{"compound": "(CH3)2NNH2* on Mo(110) with C5H5 preadsorbed at 2.3 nm⁻²", "system": "1.75 nm² of surface per periodic cell", "method": "r2SCAN+rVV10//rev-vdW-DF2", "remark": "the same calculation in rev-vdW-DF2 missed its lab check on clean surfaces", "Ead (negative = bound) [eV]": -1.25}
{"compound": "H2O adsorbed on the (0001) surface of ruthenium precovered with 0.6 p-cymene per nm²", "system": "1.59 nm² cell, cymene: p-cymene", "method": "RPBE//rev-vdW-DF2", "remark": "the same calculation in rev-vdW-DF2 missed its lab check on clean surfaces", "Ead (negative = bound) [eV]": -0.11}
{"compound": "Ir(Me-amd)(CO)2 adsorbed on Ir(111) precovered with 5.0 C2H5 per nm²", "system": "1.61 nm² cell, Me-amd: N,N'-dimethylacetamidinate", "method": "r2SCAN+rVV10//rev-vdW-DF2", "remark": "the same calculation in rev-vdW-DF2 missed its lab check on clean surfaces", "Ead (negative = bound) [eV]": -1.97, "adsorption energy relative to that on the clean surface (positive = destabilized) [eV]": 1.99}
{"compound": "W(CO)6 on amorphous Al2O3 bearing 7.2 nm⁻² F", "system": "adsorbed without dissociation, 0.90/nm²", "method": "r2SCAN+rVV10", "remark": "not checked against measurements; one small patch, and a learned potential made the glass; the surface is metastable, as it has a lower form", "energy of adsorption, negative when adsorption is favorable [eV]": -0.97}